Calculations on Sr3Hg (Fm-3m) with PW91 yield a mean atomic volume of 36 Å3/atom.

With PBE, we obtain for ZrSi<sub>4</sub>N<sub>5</sub> (R-3m, no. 166) a density of states within about 0.2 eV of the Fermi energy of 0.241 states/eV per atom.